First-principles data

PBEsol run on ordered Hf0.5Zr0.5Co2 (F-43m) (remark: without LO-TO splitting) finished: ω_max(Γ) = 321 cm^-1
r2SCAN run on Na2LiTaS4 (P-42m), -2% uniaxial strain along [100] (remark: without LO-TO splitting) finished: ω_max(Γ) = 444 cm^-1
N12 run on HgZn3Se2Te2 (P3m1) (remark: without LO-TO splitting) finished: ω_max(Γ) = 217 cm^-1
r2SCAN run on CaAl2Si2-type BaCd2As2, P = 1 GPa (remark: without LO-TO splitting) finished: ω_max(Γ) = 167 cm^-1
PBEsol run on Ba2Sr2InGa3Al4 (I4mm) (remark: without LO-TO splitting) finished: ω_max(Γ) = 262 cm^-1
HSE06 run on Pt3Rh (Pm-3m), P = 6 GPa (remark: without LO-TO splitting) finished: ω_max(Γ) = 220 cm^-1
PBEsol run on ordered Ga0.25Al0.75As (P-43m) (remark: without LO-TO splitting) finished: ω_max(Γ) = 372 cm^-1
PBEsol run on Cd2ZnF6 (P-3m1) (remark: without LO-TO splitting) finished: ω_max(Γ) = 485 cm^-1
PET-OMat-S (machine-learned potential) run on Hg4SSeTe2 (R3m) (remark: without LO-TO splitting) finished: ω_max(Γ) = 219 cm^-1
HSE06 run on In4O5Te (C2/m) (remark: without LO-TO splitting) finished: ω_max(Γ) = 740 cm^-1
HISS run on Ga5NAs4 (I-4) (remark: without LO-TO splitting) finished: ω_max(Γ) = 557 cm^-1
PBEsol run on LaNiIn3 (I-4m2) (remark: without LO-TO splitting) finished: ω_max(Γ) = 190 cm^-1